DFT results

gas-phase reaction SiHCl3 → SiCl2 + HCl by ωB97M-V//PBE0-D3(BJ) => heat of reaction at 298 K (ΔH, negative if exothermic) 221.8 kJ mol⁻¹, Gibbs free energy of reaction at 298 K and 1 bar 176 kJ mol⁻¹, Gibbs free energy of reaction at 500 K and 1 bar 144 kJ mol⁻¹, Gibbs free energy of reaction at 700 K and 1 bar 114 kJ mol⁻¹
gas-phase reaction NbOCl3 → NbOCl2 + Cl by CCSD(T)//PBE0-D3(BJ) (remark: not checked against measurements) => ΔH_rxn at 298 K 428.3 kJ mol⁻¹
gas-phase reaction HCl + Si(CH3)(OSiH3)3 → CH4 + SiCl(OSiH3)3, second reactant: a molecular model of a methyl; surface modeled: a low-k organosilicate by ωB97M-V//ωB97X-D3(BJ) (remark: not checked against measurements) => heat of reaction ΔH at 298 K -91.1 kJ mol⁻¹, molar Gibbs energy change on reaction at 100 °C and a pressure of 1 bar -97.2 kJ mol⁻¹, molar Gibbs energy change on reaction at 200 °C and a pressure of 1 bar -97.9 kJ mol⁻¹, molar Gibbs energy change on reaction at 300 °C and a pressure of 1 bar -98.2 kJ mol⁻¹, molar Gibbs energy change on reaction at 400 °C and a pressure of 1 bar -98.2 kJ mol⁻¹
gas-phase reaction cyclo[CH2CH2CH2CH2CH2] → cyclo[CH2CH2CH2CH2CH] + H by rev-vdW-DF2//PBE0-D3(BJ) => ΔH_rxn at 298 K 393.6 kJ mol⁻¹